First-principles data

compound & symmetry & functional & remark & enthalpy of mixing ΔH_mix from the P1 end members Cu₂HPS₄ and Li₂HPS₄ [meV atom⁻¹] \\
\hline
LiCuHPS4 & P1 & HSE06 & doubtful: it includes the strain energy of another functional's geometry & 4.268 \\